Computed values

1. a shorted capacitor of polar (Pca21) HfO2 (001) between Ti-ended TiN(111) electrodes, 8 cation planes thick, rock-salt TiN strained to fit the film, abrupt single-domain model, polarization counted from cubic fluorite, with 1 O added for each outermost cation at its top interface: RPBE on r2SCAN+rVV10 geometries (remark: not checked against measurements) change in mean electron barrier of both interfaces on polarization reversal (P_up − P_down) -0.41 eV, up-polarity energy with respect to down polarity -0.39 J m-2
2. clean Ge(100)-p(2×2) with buckled dimers, reaction SiH(NMe2)3 → SiH(NMe2)2* + NMe2* (dissociative adsorption), 1.28 nm² surface cell: r2SCAN+rVV10 (remark: this method missed its lab check on barriers; a higher saddle may lie on the way) E_a from the adsorbed state 0.99 eV, relative energy of the transition state (zero = separated reactants) -0.59 eV, reverse barrier height E_b,rev 0.71 eV, overall reaction barrier, maximum energy rise from any state to a subsequent state 0.99 eV
3. amorphous gallium zinc oxide with an atomic Ga:Zn ratio of 2:1, hydroxyl's O at interstitial H (charge -1; with two electrons trapped on metals): HSE06 ΔSCF on r2SCAN geometries (remark: a learned potential made the glass; without the cell's charged background, about 0.2 eV higher per unit of positive charge; some sites may ionize in a larger cell; some sites aren't minima in HSE06; most sites include a lasting rearrangement of the glass) average O 1s chemical shift from the mean oxygen binding energy in the defect-free film (34 sites) 0.92 eV, O 1s binding energy minus its mean over O atoms in the defect-free film, lowest of 34 sites -0.20 eV, O 1s chemical shift with respect to the average O 1s binding energy in the defect-free film, highest of 34 sites 1.88 eV, average O 1s binding energy shift of the 9 O atoms coordinated by 2 Ga, with respect to the O average in the defect-free film 1.12 eV, chemical shift of the O 1s binding energy with respect to its average in the defect-free film, averaged over the 7 O atoms bound to 1 Ga and 1 Zn 0.75 eV, chemical shift of the O 1s binding energy with respect to its average in the defect-free film, averaged over the 10 O atoms bound to 1 Ga and 2 Zn 1.13 eV
4. reaction AlI3* → AlI2* + I* on Al-terminated γ-TiAl(110) precovered with 3.7 CH3CH(CH3)O per nm², surface cell area 1.37 nm²: rev-vdW-DF2 (remark: this method missed its lab check on clean surfaces' barriers; the saddle has no imaginary mode on a rigid slab; the layer rearranges into a higher form than its reference, and a lower one may exist; the search may have missed a lower arrangement of the layer; the barrier may be too low, as DFT didn't follow the whole path; any barrier to entering the layer is left out; an earlier saddle may be higher) transition-state energy relative to the gas-phase reactant -0.54 eV
5. amorphous In-Ga oxide (In:Ga = 1:5), In atom (with a share of the trapped electrons; neighbours O at 2.15, 2.16, 2.19 and 2.27 Å; nearest metal Ga at 2.65 Å; 1.77 Å from the defect) at an O vacancy holding one H (charge -1; as H on metal; the missing O was bonded to 1 In and 2 Ga; nearest metals Ga at 1.7 Å, In at 1.8 Å, Ga at 2.2 Å, Ga at 3.2 Å and Ga at 3.3 Å): r2SCAN (remark: such values missed their lab check, which had only other elements; a learned potential made the glass; metals trap two of the electrons, and in HSE06 such forms are almost never as stable as charge +1) ¹¹⁵In C_Q 322 MHz, quadrupolar asymmetry parameter η_Q 0.69
6. CH3CH(CH3)OH* → CH3CH(CH2)OH* + H* on Ru(0001) with 1.9 chd per nm², 1.59 nm² cell, chd: 1,3-cyclohexadiene: r2SCAN+rVV10//rev-vdW-DF2 (remark: the same calculation in rev-vdW-DF2 missed its lab check on clean surfaces' barriers; any barrier to entering the layer is left out) transition-state energy relative to the gas-phase reactant -0.03 eV
7. aqueous Si–H hydrolysis on silicon with H3PO4 as promoter (cluster model: Si(SiH3)F2-H), with 3 extra explicit water molecules and 1 M etchant, via an associative route: PBE0-D3(BJ)/SMD//B3LYP-D4 (remark: this method missed its lab check) activation free energy at 25 °C (largest rise from the reactants or any earlier minimum) 58.0 kJ/mol, log10 of the pseudo-first-order Eyring rate constant per bond in s⁻¹ at 25 °C and 1 mol/L etchant 2.6
8. β-Si3N4(0001) with 6.0 NH2 and 6.0 NH per nm², N atom (in C4H12N2Sb; bonded to 2 C and Sb; one of 2 alike) of the adsorbed product of the step N-H* + Sb(NMe2)3 → N-Sb(NMe2)2* + HNMe2, coverage 0.67 per nm²: PBEsol ΔSCF on r2SCAN+rVV10 geometries (remark: its lab check passed, but had no case like this; the product may have lower forms; less sure, as electrons probably drifted into a level that the hole pulls down) N 1s core-level binding energy (CLBE, from the surface's pre-adsorption vacuum level, aligned to one measured peak) 402.43 eV, N 1s relative binding energy (substrate line set to zero) 1.88 eV
9. fluorinated wurtzite ZnO (10-10) surface with an F coverage of 11.9 nm⁻², ligand transfer F* + B(NMe2)3 → NMe2* + BF(NMe2)2, which hands NMe2 to a top Zn atom (originally bonded to 4 F and 1 O), 1.34 nm² surface cell: HSE06-D3(BJ)//r2SCAN+rVV10 (remark: not checked against measurements; the surface is metastable, as it has a lower form) reaction energy from the separated reactants to the separated products, in the surface's lowest form found -0.61 eV
10. silicon dangling bond back-bonded to one oxygen and two germanium atoms near the interface of HfO2/SiO2 on Si0.75Ge0.25(001) biaxially strained to match silicon, 0.4 Å into the Si0.75Ge0.25 from interface 4, the lower (001) face of Si0.75Ge0.25 against SiO2, total charge 0, reaction: Si-H + H2S → Si-SH + H2: HSE06 (remark: one path at one site in one model; more than one step, with one saddle converged; not checked against measurements) energy of the transition state with respect to a lone neutral passivated site and a free H2S molecule 1.40 eV
11. HZO (Pc), carbon substituting for oxygen next to lanthanum substituting for hafnium, polar orthorhombic phase, Hf and Zr in alternate (001) planes, charge 0, spin 1/2, on the O site with 2 Hf and 2 Zr at a mean 2.19 Å, about C1 symmetry, nucleus: Zr with 7 O at 2.00 to 2.58 Å and 1 C at 2.15 Å, 2.15 Å from the atom with the most spin: PBEsol on HSE06 geometries (remark: this charge is never the stable one; the isotropic part is numerically unsure by about 3 MHz; the isotropic part lacks core polarization) isotropic component of the ⁹¹Zr hyperfine tensor 8.56 MHz
12. AlN (wurtzite), Mg content 16.7% and Si content 16.7% of cation sites, (0001) layer under equibiaxial strain of -1%, one Al32Mg8Si8N48 special quasi-random cell, domain-wall-free polarity inversion through the h-BN-like layered structure: HSE06 on r2SCAN+rVV10 geometries (remark: not checked against measurements) ferroelectric switching barrier 502.9 meV per formula unit
13. H-covered GaN(000-1), reaction Zn(C2H5)2(g) + H* → ZnC2H5* + C2H6(g) (exchange with a surface group; the molecule's C atom bonds to the surface group's H atom, and the rest of the molecule stays on the surface) at a surface N atom, H on three top atoms in four, 1.05 nm² cell: rev-vdW-DF2//r2SCAN+rVV10 (remark: not checked against measurements) E_a from the adsorbed state 1.03 eV, relative energy of the transition state (zero = separated reactants) 0.07 eV, backward barrier from the adsorbed products 1.04 eV, energetic span of the reaction path, desorption included (largest rise from any state to a later one) 1.03 eV
14. Cl/Si(100)-(2×1) with Cl-Si-Si-Cl dimers, etch step (*Si)2(*SiCl)CCl → the surface without it + CCl2(g) (CCl2 leaving, with its neighbour's Cl; C in place of the reacting Si atom), 1.18 nm² surface cell: RPBE//r2SCAN+rVV10 (remark: r2SCAN+rVV10 missed its lab check on desorption; for the first to leave a perfect terrace; other bonds change too) reaction energy to separated products 5.84 eV
15. α-cristobalite SiO2(101) with 4.9 single silanols per nm², band of the antisymmetric deformation of CH3 bonded to Si (6 modes per cell) at the reacting site before the step O-SiMe3* + Sn(NMe2)4 → O-Sn(NMe2)3* + SiMe3(NMe2) (earlier: SiMe3(NMe2) binds at O-H and loses NMe2 as HNMe2), 1.6 nm² cell: PBEsol (remark: not checked against measurements) integrated IR absorption intensity per cell, polarised along the surface normal 11 km/mol
16. rhodium silicide (Pnma), rhenium diffusion via vacancies, Rh-site species + V_Rh pair, cell setting b < a < c, chemical-potential range cut off by elemental precipitation or spontaneous vacancies, stability against other compounds not imposed: RPBE on r2SCAN geometries (remark: the same calculation in r2SCAN missed its lab check; diffusion in real samples may be far faster) diffusion activation energy at the equilibrium vacancy concentration under Rh-rich conditions 5.27 eV, diffusion activation energy at the equilibrium vacancy concentration under Si-rich conditions 3.69 eV
17. bixbyite In2O3 (Ia-3), Se on O's site, charge +1, spin 1/2, about C1 symmetry, nucleus: In with 6 O at 2.16 to 2.22 Å, 3.44 Å from the atom with the most spin: DD-PBE0 on HSE06 geometries (remark: this charge is never the stable one; the isotropic part lacks core polarization) A_iso(¹¹⁵In) -53.6 MHz, axial component of the ¹¹⁵In hyperfine tensor, (A∥ − a_iso)/2 -1.16 MHz
18. gas-phase formation of Al(C2H5)(NH2)2 and C2H6 from Al(C2H5)2(NH2) and NH3 by protonolysis: ωB97X-D3(BJ) length of the new aluminum–nitrogen bond in the first reaction product 1.78 Å, Mayer bond order of the new Al-N bond in the first product 1.18, q_Hirshfeld(Al) in product 1 0.57 e, H–C internuclear separation for the new bond in the second-listed product 1.10 Å, MBO(H–C) for the new bond in the second product 0.98
19. free-standing (112) slab of tetragonal (P42/nmc) HfO2 with 10 cation layers, orientation given in the axes of a 3.6 × 3.6 × 5.2 Å cell, both faces clean: one-shot HSE06 on r2SCAN+rVV10 orbitals and geometries (remark: not checked against measurements; it may have no barrier to the lower form; only metastable; the k-mesh can miss a band edge) ionisation energy (mean of both faces) 7.39 eV, E_vac − E_CBM averaged over both faces 1.79 eV
20. cubic Sc2O3 (Ia-3), N on O's site, net spin 1 μB at charge +4 and 2 μB at charge +3, in a metastable form at charge +4: DD-r2SCAN (remark: may be a broken-symmetry spin state; one charge is never the lowest (negative U); an unsure charge correction) configuration coordinate displacement ΔQ for the +4/+3 transition 2.19 amu^½ Å, largest single-atom relaxation between charge states +4 and +3 0.23 Å
21. amorphous Al2O3 with a surface OH density of 7.2 nm⁻², Si atom (in Cl5Si2; bonded to 3 Cl and Si) of the adsorbed product of the step O-H* + Si2Cl6 → O-Si(SiCl3)Cl2* + HCl (SiCl3 = trichlorosilyl), coverage 0.90 × 10¹⁴ cm⁻²: r2SCAN ΔSCF on r2SCAN+rVV10 geometries (remark: not checked against measurements; one small patch, and a learned potential made the glass; the surface is metastable, as it has a lower form; the product may have lower forms) Si 2p3/2 core-level shift with respect to Si bound to 3 Cl and another Si in gaseous Si2Cl6 -1.20 eV, initial-state contribution to the Si 2p3/2 core-level shift relative to Si bonded to 3 Cl and Si in gas-phase Si2Cl6 -0.47 eV, core-hole screening contribution to the Si 2p3/2 binding energy shift with respect to Si bound to 3 Cl and another Si in gaseous Si2Cl6 -0.73 eV
22. Pt(CH3)2(CO)2 adsorbed on Si-terminated PtSi(011) (axes b < a < c) precovered with 2.5 H per nm², 1.58 nm² cell: r2SCAN+rVV10//rev-vdW-DF2 (remark: the same calculation in rev-vdW-DF2 missed its lab check on clean surfaces; it may split as it lands) adsorption energy E_ads (negative = bound) -1.60 eV, shift in adsorption energy vs. the clean surface (positive if weaker) 0.04 eV
23. amorphous Ga-Zn oxide (Ga:Zn = 1:1), Zn atom (bonded to 3 O and 1 H; to 4 O without the defect; 1.90 Å from the defect) at an O vacancy holding one H (charge -1; as H on metal; the missing O was bonded to 2 Ga and 2 Zn; nearest metals Ga at 1.1 Å, Ga at 1.7 Å, Zn at 2.3 Å, Zn at 2.4 Å and Zn at 3.5 Å): r2SCAN (remark: such values missed their lab check; a learned potential made the glass; metals trap two of the electrons) ⁶⁷Zn C_Q 38.8 MHz, quadrupolar asymmetry parameter η_Q 0.79
24. EtCp adsorbed on Al/Ru-terminated RuAl(110): rev-vdW-DF2 (remark: this method missed its lab check) E_f (vs. CH4(g), H2(g)) 5.19 eV